Simulation summary

Compound; Space group; Case; Theory; Remark; Result
Ti adatom on TiSi2(021) (C49 structure, Si-terminated); -; top atoms shifted to the lowest form found in the cut's own cell; DFT-PBEsol; "the same calculation in r2SCAN missed its lab check on pure metals' adatoms; a lower path may exist; uses lower magnetic states in which it wasn't relaxed"; "migration barrier (across [100]) 1.21 eV; activation energy of diffusion, formation plus migration (across [100], stoichiometric crystal at 300 °C) 2.71 eV"
diffusion of the pair of substitutional Zn and a vacancy on Ru sites along the Σ3 (111)[1-10] symmetric tilt grain boundary in CsCl-type RuAl; -; -; DFT-PBEsol; not checked against measurements; "migration barrier (along [1-10]) 2.73 eV; migration barrier (along [11-2]) 2.73 eV; migration barrier in the easiest direction minus the bulk's 0.31 eV; migration barrier in the easiest direction minus the bulk's, plus the segregation energy -0.81 eV"
cubic zirconium monocarbide; Fm-3m; Sb_i migration; DFT-r2SCAN; not checked against measurements; "migration barrier (in all three dimensions) 4.59 eV; solution energy at the highest saddle (against bulk Sb) 12.72 eV; energy of the true interstitial above the lowest form, where it takes a host atom's site 3.00 eV; migration barrier as a true interstitial, never resting on a host atom's site 1.58 eV"
diffusion of the Si vacancy along the coincidence interface of Si-terminated NiSi2(111) with O-terminated α-quartz SiO2(0001); -; matched at 7:4 surface cells, rotated by 19.1°, SiO2 strained by 2.4% and 2.4%; DFT-r2SCAN; "this method missed its lab check; an idealized interface"; "migration barrier (along [-101]) 1.47 eV; migration barrier (along [1-21]) 1.47 eV; migration barrier in the easiest direction minus the bulk's 0.09 eV; migration barrier in the easiest direction minus the bulk's, plus the segregation energy 0.60 eV"
cubic trimolybdenum silicide; Pm-3n; vacancy-assisted Be migration, on Mo's site, paired with a vacancy of Mo; optB86b-vdW on r2SCAN geometries; "not checked against measurements; an upper bound; activation energies built on it missed their lab check"; "migration barrier (in all three dimensions) 1.35 eV; top of the highest hop in which the guest moves (above the lowest guest-vacancy pair) 0.36 eV"
diffusion of the pair of substitutional Ru and a vacancy on Rh sites in bulk CsCl-type RhAl; -; -; DFT-r2SCAN; not checked against measurements; migration barrier 4.25 eV
orthorhombic molybdenum hemicarbide; Pbcn; Ir_i migration, axes a < c < b; RPBE on r2SCAN geometries; "not checked against measurements; a lower, disordered structure isn't counted"; "migration barrier (along [001]) 0.75 eV; migration barrier (in all three dimensions) 1.41 eV; solution energy at the highest saddle (against bulk Ir) 6.25 eV"
Ru2Al3; I4/mmm; Mn migration by the vacancy mechanism, on Al's site, paired with a vacancy of Al; optB86b-vdW on r2SCAN geometries; "not checked against measurements; an upper bound; activation energies built on it missed their lab check"; "migration barrier (within the (001) plane) 0.77 eV; upper bound on the migration barrier (in all three dimensions) 3.18 eV; top of the highest hop in which the guest moves (above the lowest guest-vacancy pair) 0.55 eV"
trigonal Al3Ni2; P-3m1; vacancy-assisted Co migration, on Al's site, paired with a vacancy of Al; optB86b-vdW on r2SCAN geometries; "not checked against measurements; an upper bound; activation energies built on it missed their lab check"; "migration barrier (within the (001) plane) 1.10 eV; upper bound on the migration barrier (in all three dimensions) 1.32 eV; top of the highest hop in which the guest moves (above the lowest guest-vacancy pair) 1.10 eV"
TaN; P-62m; Pt migration by the interstitial mechanism; PBEsol on r2SCAN geometries; not checked against measurements; "migration barrier (along [001]) 3.07 eV; upper bound on the migration barrier (in all three dimensions) 4.00 eV; energy of the true interstitial above the lowest form, where it takes a host atom's site 1.79 eV; migration barrier as a true interstitial, never resting on a host atom's site 1.77 eV"
orthorhombic rhodium monosilicide; Pnma; Co_i migration, axes b < a < c; RPBE on r2SCAN geometries; not checked against measurements; "migration barrier (along [010]) 1.63 eV; migration barrier (within the (100) plane) 2.33 eV; migration barrier (in all three dimensions) 2.33 eV; solution energy at the highest saddle (against bulk Co) 3.20 eV"
diffusion of the interstitial O along the (112)[1-10] symmetric tilt grain boundary in C11b WSi2; -; -; DFT-r2SCAN; "not checked against measurements; some host atoms leave their sites in the lowest form"; "migration barrier (along [1-10]) 0.97 eV; migration barrier (along [11-1]) 1.28 eV; migration barrier in the easiest direction minus the bulk's 0.02 eV; migration barrier in the easiest direction minus the bulk's, plus the segregation energy -2.02 eV"